Computed values

PBEsol+DMFT predicts that NbV2Fe3Ir3Ni3 [P-1] has a largest long-lived d-shell local moment in the paramagnetic state of 1.298 μB, a largest equal-time local magnetic moment of any d shell of 2.147 μB and a quasiparticle mass renormalisation of 2.310.
r²SCAN+rVV10 predicts that Mo₂CrS₂Se₄ [P3m1, trigonal] (-3% biaxial strain in the (0001) plane, other dimensions held) (remark: not the ground state; doubtful) has a ⟨dNN⟩ of 2.431 Å, a d_min(Mo–first shell) of 2.494 Å and a first-shell Mo bond distance (max.) of 2.495 Å.
DFT (PBEsol) predicts that CaZn₃In [I4mm, tetragonal] has a DOS within ~0.2 eV of EF of 0.428 states/eV per atom.
DFT-LDA gives AgBO₂ [C2/c, monoclinic] a calculated band gap Eg of 1.6 eV.
DFT (PBEsol) gives In₃Al₂As₅ [R3m, rhombohedral] (+1.5% uniaxial strain along [0001]) a strain-induced change in total energy of 1.851 meV atom⁻¹ and a uniaxial stress (+ tensile, − compressive) of 1.528 GPa.
evGW@r²SCAN predicts that GaAl5P6 [P-4m2] has a calculated band gap Eg of 2.5 eV.
DFT (PBEsol) predicts that TiIr2Zn [P4/mmm] has a lowest zone-center optical phonon frequency (negative if imaginary) of 129.1 cm⁻¹, a phonon-limited basal-plane resistivity at 300 K of 11.04 μΩ-cm, a ρc (phonon-limited, 300 K) of 7.379 μΩ-cm, an electron-phonon coupling constant λ of 0.082 and an electron MFP at 300 K of 38.02 nm.
HSE06 hybrid DFT predicts that KBa₂TlI₆ [R3, rhombohedral] has a calculated min. direct gap of 4.753 eV.
r2SCAN meta-GGA predicts that HfTa2MoO6 [R3] (remark: doubtful: two programs disagree under PBEsol) has a net magnetic moment μ of 0.2 μB per atom.
HSE06 hybrid DFT gives LaCN₂Cl [P2₁/m, monoclinic] a calculated min. direct gap of 5.075 eV.
MACE-MPA-0 (machine-learned potential) gives Zr₈Fe₃Ni [P422, tetragonal] a bulk modulus of 114 GPa.
HSE06 hybrid DFT gives AlBAs₂ [P-4m2, tetragonal] (-0.8% uniaxial strain along [001]) a calculated min. direct gap of 1.412 eV.